SnAg₂SrS₄ (space group No. 23) / DFT-r2SCAN / mean Bader effective charge Q_B of Ag: 0.38 e / mean Bader effective charge Q_B of Sr: 1.61 e / mean Bader effective charge Q_B of Sn: 1.59 e / mean Bader effective charge Q_B of S: -0.99 e
ordered SrNi₂Sb₀.₅As₁.₅ (space group No. 115) / DFT-r2SCAN / mean Bader effective charge Q_B of Sr: 1.38 e / mean Bader effective charge Q_B of Ni: -0.15 e / mean Bader effective charge Q_B of Sb: -0.07 e / mean Bader effective charge Q_B of As: -0.70 e